Ni6CoTa2 [C2/m]
functional: r2SCAN meta-GGA
magnitude of C_Q(Co): 29.8 MHz
highest nuclear quadrupole resonance frequency of cobalt: 6.01 MHz